Simulation summary

crystal & system & functional & remark & quadrupole coupling C_Q of ⁶⁷Zn [MHz] & field-gradient asymmetry η \\
\hline
am-InGaZnO$_4$ & Zn atom (neighbours O at 1.95, 1.99, 2.05 and 2.13 Å; H at 1.69 Å; nearest metal Ga at 2.89 Å; 1.69 Å from the defect) at interstitial H (charge -1; as H on metal; nearest metals Zn at 1.7 Å, In at 1.8 Å, Ga at 2.9 Å, Zn at 3.0 Å and In at 3.2 Å) & LAK on r²SCAN geometries & such values missed their lab check; a learned potential made the glass; usually not the lowest form at this charge; includes a lasting rearrangement of the glass & 16.4 & 0.47 \\